First-principles data

SnPbO₃ (R3̄c), at a pressure of 6 GPa / DFT (r2SCAN) / enthalpy relative to the Fd-3m structure: -164.0 meV/atom
NiCo₂GeSi₂ (P4/mmm) / MACE-MPA-0 (machine-learned potential) / formation energy: -0.3 eV per atom
Au₃Ba₂P₃ (Immm) / DFT (r2SCAN) / density: 8.649 g/cm³ / mean distance to the nearest neighbour: 2.685 Å / lattice constant a: 4.468 Å / lattice constant b: 4.503 Å / lattice constant c: 36.59 Å / mean distance from the Au site to its first shell of neighbours: 2.671 Å
Ag2Bi2ZrO4Se2 (I4/mmm) / DFT (r2SCAN) (remark: doubtful) / extinction coefficient at 589 nm: 0.911
BaLaTi2O6 (P4/mmm) / DFT-PBEsol / volume: 12 Å³ per atom
ErSeI (Pmmn), +1% biaxial (001) strain at constant perpendicular cell length / HSE06+D3(BJ) (remark: not the ground state) / largest spin moment on one atom: 2.999 μB
Zn₂Eu₂SiGe (P6̄m2) / DFT-PBEsol / volume: 21 Å³ per atom
Al₃FeZr₂ (P6₃/mmc) / DFT-PBEsol (remark: not the ground state) / calculated band gap: 0.0 eV
W₂Zr₃ (I4/mmm) / HSE03 / volume: 20 Å³ per atom
Ta₂Zr₃Hf₃N₂ (Fmmm) / r²SCAN+SOC / density of states within about 0.2 eV of the Fermi level: 0.565 states/eV per atom
BiGaPt₂Hf₂ (Cm) / DFT (r2SCAN) / volume: 21 Å³ per atom
α-O / rVV10 / electron effective mass: 2.38 electron masses